Calculated properties

* SnGeO4 (P21/c): SevenNet-0 (machine-learned potential) cell volume per atom 11.1 A^3/atom